Calculated properties

With PBEsol, we obtain for a neutral Ga vacancy in ScGa2AlN4 (P-4m2) (32-atom cell) (remark: doubtful: the cell, or its vacuum, may be too small for this result) a computed largest gap near EF of 0.697 eV and a computed energy of the lowest unoccupied state relative to the highest occupied state of 0.103 eV.
With PBEsol, we obtain for Cr substituting for Pt in CuPtF6 (P-1) (1 in 6) a substitution energy E_sub of -5.27 eV.
With r2SCAN, we obtain for the (100) surface of Cu5Ge (C2/m) (15.3 Å film) a DOS near EF (about ±0.2 eV) of 0.263 states/eV per atom.
With LDA, we obtain for the (101) surface of Sc3ZnAl2 (P4/mmm) (12.5 Å film) a DOS near EF (about ±0.2 eV) of 0.875 states/eV per atom.
Calculations on a neutral Cd-on-Zn antisite (site 1 of 2) in CdZnSe2 (R3m) (32-atom cell, from the pure elements) with vdW-DF-cx (remark: doubtful: it includes the strain energy of another functional's geometry) yield an E_form of 0.13 eV.
Calculations on Cr substituting for Fe in NaFeH3 (P63/mmc) (1 in 6) with HSE06 (remark: doubtful: the cells may differ in a second way, such as a distortion that only some of them made, so their differences needn't come from the stated change) yield a substitution energy E_sub of -3.68 eV.
Calculations on the (110) surface of Ti2MoFe (P4/mmm) (8.5 Å film) with PBEsol yield a γ_surf of 2.63 J m⁻².
Calculations on Y6NiBr10 (P-1) with PBEsol yield a ΔEf of -1.73 eV/atom.
Calculations on Sr3ReO6 (I4/m) with r2SCAN yield an atomic volume of 14.7 Å³/atom.
Calculations on La2YIn3Se5S (P1) with HSE06 yield a computed energy gap of 1.64 eV.
With r2SCAN, we obtain for In substituting for Pb (site 1 of 2) in LiScPb2O6 (R3) (25% In) a unit-cell edge length a of 5.436 angstrom, a c of 14.63 angstrom, a mean distance between the dopant and its 6 nearest neighbours of 2.175 angstrom and a volumetric strain based on volume per atom of -0.594 %.
With SG4, we obtain for a Pb substitutional on Sn in chalcopyrite zinc tin diarsenide (1 in 8) a substitution energy E_sub of 0.75 eV.